According to r2SCAN and r2SCAN+rVV10, Cs2ZnCl4 [Pnma] has a highest longitudinal-optic (LO) polar mode frequency of 314 cm⁻¹.
At the r2SCAN meta-GGA level, Cd5(BO3)3Cl [Cm] shows a highest longitudinal-optic (LO) polar mode frequency of 1338 cm⁻¹.
At the r2SCAN and r2SCAN+rVV10 level, beta-CsBiS$_2$ shows a highest longitudinal-optic (LO) polar mode frequency of 326 cm⁻¹.
According to PBEsol+U, Sc$_3$TiO$_6$ [#2] has a highest longitudinal-optic (LO) polar mode frequency of 721 cm⁻¹.
At the r2SCAN and r2SCAN+rVV10 level, AgC$_6$F$_5$ [#63] shows a highest longitudinal-optic (LO) polar mode frequency of 1642 cm⁻¹.
At the r2SCAN and r2SCAN+rVV10 level, C$_4$H$_8$Cl$_2$GeO$_2$ [#15] shows a highest longitudinal-optic (LO) polar mode frequency of 3120 cm⁻¹.
According to PBEsol+U, BaEu2PtO5 [P-4b2] has a highest longitudinal-optic (LO) polar mode frequency of 692 cm⁻¹.
According to r2SCAN meta-GGA, Ca$_3$Ga$_2$P$_4$ [#58] has a highest longitudinal-optic (LO) polar mode frequency of 379 cm⁻¹.
According to r2SCAN+U and HSE06, thiospinel CuFeCr$_4$S$_8$ has a highest longitudinal-optic (LO) polar mode frequency of 381 cm⁻¹.
At the r2SCAN and r2SCAN+rVV10 level, Ba$_2$Ca$_2$Sb$_2$O [#139] shows a highest longitudinal-optic (LO) polar mode frequency of 333 cm⁻¹.
At the r2SCAN meta-GGA level, brookite (TiO$_2$) shows a highest longitudinal-optic (LO) polar mode frequency of 872 cm⁻¹.
At the r2SCAN and r2SCAN+rVV10 level, β-CuI [#164] shows a highest longitudinal-optic (LO) polar mode frequency of 175 cm⁻¹. As measured, CuI (zinc blende, F-43m) has a zone-centre LO phonon of 147 cm⁻¹ (190 K, Raman).